Calculated properties

## ilmenite-type zinc metastannate (R-3)
DFT (LDA) results
volume: 11.1 Å³/atom

## tetragonal BaFCl (P4/nmm)
HSE06@PBE results
calculated smallest direct gap: 6.815 eV